DFT results

r2SCAN+rVV10 predicts that La3YTe6 in Pnnm, orthorhombic has an electron band mass of 0.41 mₑ.
r2SCAN+rVV10 gives Rb2NaVSe4 in Fddd, orthorhombic an electron band mass of 2.60 mₑ.